wurtzite ZnO, Fe at an interstitial site, 1 × 10^20 defects per cm^3, each with charge +2 and 4 unpaired electrons, no scattering by free carriers, mean over crystal directions | PBEsol (partly with r²SCAN force constants) + T-matrix and Boltzmann transport (remark: the same calculation in r2SCAN missed its lab check on dopants that give free carriers; the defect's scattering is probably a little low; leaves out scattering by the defect's spin or reorientation; sensitive to a small gap between the defect's levels) | lattice thermal conductivity at 200 K: 38.0 W/(m K) | lattice thermal conductivity at 400 K: 20.7 W/(m K) | lattice thermal conductivity at 600 K: 13.9 W/(m K)
hexagonal GeO2, Hf at an interstitial site, in the lowest-energy configuration along its migration path | PBEsol (remark: a rival form or path lies close; not checked against measurements) | lowest principal value of the elastic dipole (positive if it expands the crystal) (charge +4, Fermi level at the valence band top): -5.5 eV | middle principal value of the elastic dipole (positive if it expands the crystal) (charge +4, Fermi level at the valence band top): -0.8 eV | highest principal value of the elastic dipole (positive if it expands the crystal) (charge +4, Fermi level at the valence band top): 4.5 eV
bixbyite In2O3, native O interstitial paired with a Mo dopant on an In site, charge 0, spin 1/2, on the In site with 6 O at a mean 2.19 Å, about C1 symmetry, nucleus: In with 6 O at 2.12 to 2.22 Å, 3.32 Å from the atom with the most spin | PBEsol on HSE06 geometries (remark: the sign means little, as η is near 1) | quadrupole coupling eQVzz/h of ¹¹⁵In: -120 MHz
HfZrO4 (Pc, #7), Si dopant on a Hf site paired with a N dopant on an O site, polar orthorhombic phase, Hf and Zr in alternate (001) planes, charge +3, on the O site with 2 Hf at 2.04 to 2.13 Å and 1 Zr at 2.17 Å, atom: Si with 4 O at 1.69 to 1.80 Å and 1 N at 1.81 Å, part of the defect | HSE06 ΔSCF on r²SCAN geometries (remark: such values missed their lab check; the frozen core may make Si's shifts 10 to 20% too large) | core-level Si 2p binding-energy shift (relative to Si on Hf's site at charge 0): 0.24 eV
monoclinic ZrO2 (P21/c, #14), Y dopant on a Zr site paired with a N dopant on an O site, charge +1, spin 1/2, on the O site with 3 Zr at a mean 2.09 Å, about C1 symmetry, nucleus: Zr with 7 O at 2.04 to 2.30 Å, 3.14 Å from the atom with the most spin | PBEsol on HSE06 geometries | quadrupole coupling eQVzz/h of ⁹¹Zr: -35.6 MHz | net spin on the atom (in its Voronoi cell): 0.014 electrons
2H-AlN, N vacancy paired with a Hf dopant on an Al site, charge -1, spin 1/2, about C1 symmetry, nucleus: Al with 4 N at 1.87 to 1.90 Å, 3.32 Å from the atom with the most spin | r²SCAN on HSE06 geometries | quadrupole coupling eQVzz/h of ²⁷Al: 1.83 MHz | net spin on the atom (in its Voronoi cell): 0.002 electrons
gaseous W(CO)5(PMe3), name: pentacarbonyl(trimethylphosphine)tungsten | binary-encounter-Bethe (BEB) theory on G0W0 levels//ωB97X-D3(BJ) (remark: not checked against measurements) | total electron-impact ionization cross section at 8 eV: 0.299 Å² | total electron-impact ionization cross section at 10 eV: 1.62 Å² | total electron-impact ionization cross section at 12 eV: 3.04 Å² | total electron-impact ionization cross section at 15 eV: 5.50 Å² | total electron-impact ionization cross section at 20 eV: 12.7 Å² | total electron-impact ionization cross section at 30 eV: 23.5 Å²
TaF5* → TaF4* + F* on TaSi2(10-12), Si-terminated, 6.5 CH3 nm⁻² precoverage, in-plane cell area 1.53 nm² | rev-vdW-DF2 (remark: the surface itself rearranges; the layer rearranges into a higher form than its reference, and a lower one may exist; getting through the layer probably has a higher barrier) | Ta-F distance in the transition state (breaking bond): 2.86 Å | magnitude of the transition state's imaginary frequency (rigid slab): 6 cm-1 | net Bader charge on the adsorbate in the transition state: -1.22 e | zero-point correction to the forward barrier: 0.00 eV